Computed values

a-InGaZnO4 (cooling rate 3 K/ps), O atom (bonded to 1 In and 2 Ga; to 1 In, 2 Ga and 1 Zn without the defect; 2.75 Å from the defect) at interstitial H (charge +1; as a hydroxyl; nearest metals Ga at 2.3 Å, Ga at 2.7 Å, In at 2.8 Å, Zn at 2.9 Å and In at 3.0 Å) | HSE06 on r2SCAN geometries (remark: such values missed their lab check; a learned potential made the glass; includes a lasting rearrangement of the glass; the sign means little, as η is near 1) | quadrupole coupling C_Q of ¹⁷O: 4.51 MHz